First-principles data

monoclinic zirconia (#14), Nb at the Zr position (Nb$_{Zr}$), total spin moment of 1 μB in the 0 charge state and 2 μB in the -1 charge state / HISS + one-dimensional multiphonon theory with HSE06 coupling (remark: from an extrapolated curve; such values missed their lab check badly, and real capture can be far faster) / direct multiphonon capture cross-section at 300 K (electron capture at charge 0): 4.1e-15 cm²
gaseous Si(OH)(OEt)3, name: triethoxy(hydroxy)silane / G0W0@ωB97X-D3(BJ)//ωB97X-D3(BJ) (remark: not checked against measurements) / binding energy of occupied level 20 (counted from the highest, with levels of like energy grouped): 20.5 eV / binding energy of occupied level 21 (counted from the highest, with levels of like energy grouped): 21.0 eV / binding energy of occupied level 22 (counted from the highest, with levels of like energy grouped): 24.1 eV / binding energy of occupied level 23 (counted from the highest, with levels of like energy grouped): 30.9 eV / binding energy of occupied level 24 (counted from the highest, with levels of like energy grouped): 31.9 eV